When BaSrLaBiO6 (space group Cm) (in the BaSrLaTaO6 lattice) is calculated with HSE, the onset energy of strong light absorption (abs. coeff. 10/μm) is 4.674 eV, the R(589 nm) is 10.99 %, the index of refraction at 589 nm is 1.992, the imaginary refractive index (589 nm) is 0.000, the index of refraction at 193 nm is 2.045 and the imaginary refractive index (193 nm) is 0.100.

We ran r²SCAN on KRbU2O6 (space group Fm-3m) (uniaxial strain ε = +3% along [111]) and found that its onset energy of strong light absorption (abs. coeff. 10/μm) is 3.502 eV, its R(589 nm) is 14.81 %, its index of refraction at 589 nm is 2.252, its imaginary refractive index (589 nm) is 0.006, its index of refraction at 193 nm is 1.742 and its imaginary refractive index (193 nm) is 1.287.

We ran HSE06+D3(BJ) on Sn2Zr2S7Se (space group P3m1) and found that its onset energy of strong light absorption (abs. coeff. 10/μm) is 2.390 eV, its R(589 nm) is 29.71 %, its index of refraction at 589 nm is 3.393, its imaginary refractive index (589 nm) is 0.103, its index of refraction at 193 nm is 2.701 and its imaginary refractive index (193 nm) is 2.124.

Experiment gives unstrained BaSiO3 (P212121) a refractive index of 1.67. When orthorhombic BaSiO3 (ε_biax = -1.2% in the (001) plane) is calculated with r²SCAN, the onset energy of strong light absorption (abs. coeff. 10/μm) is 6.613 eV, the R(589 nm) is 7.070 %, the index of refraction at 589 nm is 1.724, the imaginary refractive index (589 nm) is 0.000, the index of refraction at 193 nm is 2.137 and the imaginary refractive index (193 nm) is 0.097.

We ran r²SCAN on Sr2LaRuO6 (space group P-1) and found that its onset energy of strong light absorption (abs. coeff. 10/μm) is 2.485 eV, its R(589 nm) is 21.72 %, its index of refraction at 589 nm is 2.744, its imaginary refractive index (589 nm) is 0.055, its index of refraction at 193 nm is 2.227 and its imaginary refractive index (193 nm) is 0.983.

When AgSbS2 (space group Pnma) (pressurized to 3 GPa) is calculated with HSE, the onset energy of strong light absorption (abs. coeff. 10/μm) is 2.562 eV, the R(589 nm) is 30.36 %, the index of refraction at 589 nm is 3.454, the imaginary refractive index (589 nm) is 0.001, the index of refraction at 193 nm is 1.977 and the imaginary refractive index (193 nm) is 1.765.

When Pb4CdSe5 (space group I4/mmm) is calculated with HSE, the onset energy of strong light absorption (abs. coeff. 10/μm) is 1.912 eV, the R(589 nm) is 45.89 %, the index of refraction at 589 nm is 5.053, the imaginary refractive index (589 nm) is 0.846, the index of refraction at 193 nm is 0.970 and the imaginary refractive index (193 nm) is 1.585.

When orthorhombic BiTaO4 is calculated with GGA-PBEsol, the onset energy of strong light absorption (abs. coeff. 10/μm) is 3.739 eV, the R(589 nm) is 20.61 %, the index of refraction at 589 nm is 2.663, the imaginary refractive index (589 nm) is 0.000, the index of refraction at 193 nm is 1.838 and the imaginary refractive index (193 nm) is 1.856.